Calculated properties

When the four-layer hexagonal inclusion on (111) in aluminum antimonide (space group F4̄3m, cubic) (both interfaces combined) is calculated with HSE06 on r²SCAN geometries, the change in electron potential energy across the fault in the direction of the cation face is 0.016 eV. We ran PBEsol ΔSCF on r²SCAN+rVV10 geometries on a C atom (in C6H17HfN2O; bonded to 3 H and N; 3.1 Å above the adsorbate-free surface's top heavy atom) of the adsorbed product of the step O-Hf(NEtMe)3* + H2O → O-Hf(NEtMe)2(OH)* + HNEtMe (earlier: Hf(NEtMe)4 binds at O-H and loses NEtMe as HNEtMe) on α-cristobalite SiO₂(101) surface with 4.9 single silanol groups per nm² (surface concentration Γ = 0.61 nm⁻²) (remark: not checked against measurements; the product may have lower forms) and found that its C 1s binding energy shift vs. C bound to 3 H and N in gaseous TEMAH is 0.33 eV. We ran r2SCAN meta-GGA on a Si dangling bond (backed by three Si, a centre of the Pb family) near the interface of interface between Si₄O₅N₂ and Si(001) (0.9 Å into the Si from interface 1, total charge +1, reaction: among the atoms of Si-H + H in a bond of the channel, a step that breaks Si-H and Si-H and forms Si-Si and H-H) (remark: one path at one site in one model; a more direct path may be much lower; the end is hardly a minimum; the end differs between HSE06 and r2SCAN; a lower spin state wasn't relaxed; only H's modes are counted; the same calculation in HSE06 missed its lab check) and found that its ZPE correction to the forward barrier (H) is -0.026 eV, its zero-point energy contribution to the forward reaction barrier for deuterium is -0.018 eV, its zero-point shift of the backward barrier, protium is -0.016 eV, its zero-point correction to the reverse barrier with deuterium is -0.011 eV, its zero-point energy correction to the reaction energy, with hydrogen is -0.010 eV and its difference in zero-point energy between products and reactants, with deuterium is -0.007 eV. When the gas-phase reaction [ZnH(SH)]2 → 2 ZnH(SH) is calculated with a collision-limit estimate on CCSD(T)//PBE0-D3(BJ) (remark: not checked against measurements), the log10(k∞,max/s⁻¹) at 200 °C is 7.8, the log10(k∞,max/s⁻¹) at 300 °C is 9.5 and the log10(k∞,max/s⁻¹) at 400 °C is 10.7. We ran PBE0-D3(BJ)//ωB97X-D3(BJ) on the gas-phase ion-pair formation e⁻ + V(SiH3)Cl3 → V(SiH3)Cl2⁺ (rearranged) + Cl⁻ + e⁻ (remark: not checked against measurements) and found that its thermodynamic energy threshold E_thr at 0 K is 7.21 eV. When a Zn atom (bonded to 4 O; 2.85 Å from the defect) at an O vacancy holding one H (charge +1; as H on metal; the missing O was bonded to 2 In and 1 Ga; nearest metals Ga at 1.9 Å, In at 2.3 Å, In at 2.6 Å, Zn at 2.8 Å and In at 3.1 Å) in a-InGaZnO₄ model prepared by cooling at 270 K/ps is calculated with r2SCAN meta-GGA (remark: such values missed their lab check; a learned potential made the glass), the zinc-67 quadrupolar coupling C_Q is 24.0 MHz and the ηQ is 0.59. When one nitrogen atom incorporated on the iridium sublattice of IrSi at 0.6 Å below the silicon-terminated (011) face (off-site relaxation of N, indices for a cell with b < a < c) is calculated with r²SCAN+rVV10 on rescaled rev-vdW-DF2 geometries (remark: the same calculation in rev-vdW-DF2 missed its lab check on pure metals; reference state: a whole plane shifted sideways, so it may depend on the slab's size), the segregation energy relative to the equivalent site 3.5 Å below the surface (negative if this site is favored) is -0.25 eV. When the C interstitial at the (2 3̄ 5)/(1̄ 0 1̄) asymmetric GB (104°) of NiSi (MnP structure) (site no. 1 of 147 in order of increasing energy from a machine-learning potential, 0.79 solutes per nm²) is calculated with r²SCAN + Landauer transport (remark: this method missed its lab check on pure metals' clean boundaries; may depend on the cell's size; may not be converged), the ΔγGB (specific resistance change from the clean GB) is 0.010 fΩ m², the specific resistance (resistance × area) is 1.94 fΩ m², the mean reflection coefficient for electrons arriving from the (2 3̄ 5) grain is 52.0 %, the mean reflection coefficient for electrons arriving from the (1̄ 0 1̄) grain is 55.6 % and the area-normalized Landauer conductance is 0.2769 ×10¹⁵ S/m². When a Zn atom (bonded to 5 O; 3.60 Å from the defect) at interstitial H (charge +1; as a hydroxyl; nearest metals Zn at 2.3 Å, Zn at 2.5 Å, Ga at 2.5 Å, In at 2.9 Å and Ga at 3.0 Å) in a-InGaZnO (In:Ga:Zn = 1:1:2) is calculated with HSE06 on r²SCAN geometries (remark: such values missed their lab check; a learned potential made the glass), the zinc-67 quadrupolar coupling C_Q is -25.1 MHz. We ran r²SCAN-D4//ωB97X-D3(BJ) on the reaction SiH₂(CO)(g) + e⁻ → SiH₂⁺(g) + CO(g) + 2e⁻ (remark: not checked against measurements) and found that its thermodynamic energy threshold E_thr at 0 K is 10.38 eV. We ran PBEsol on rescaled r²SCAN geometries on a substrate-free layer, 0.37 nm thick, parallel to the (111) plane of titanium mononitride (space group Fm3̄m, cubic) (3 atomic layers, Ti-terminated on both sides, T = 300 K, transport along [12̄1]) (remark: not checked against measurements) and found that its ballistic electrical conductance per unit transverse length is 6.09 G₀/nm, its area-normalized ballistic conductance is 1.29 ×10¹⁵ S/m², its ratio of ballistic conductance per cross-sectional area to that of the bulk is 1.00, its ratio of electrical conductivity to that of the bulk for a common constant relaxation time is 0.340 and its relative contribution of the higher-conductance spin channel to the ballistic conductance is 50 %. When substitutional Pt on the Se site in freestanding 2H-MoSe₂ monolayer is calculated with HSE06 hybrid DFT (remark: such sites, shapes and spins missed their lab check), the total magnetic moment (spin only) in charge state +1 is 1 Bohr magnetons, the shortest Pt–Mo interatomic distance at charge +1 is 2.60 Å, the net atomic charge of Pt from Bader analysis, charge state +1 is -0.47 e, the total magnetic moment (spin only) in charge state 0 is 0.0 Bohr magnetons, the shortest Pt–Mo interatomic distance at charge 0 is 2.62 Å and the net atomic charge of Pt from Bader analysis, charge state 0 is -0.49 e.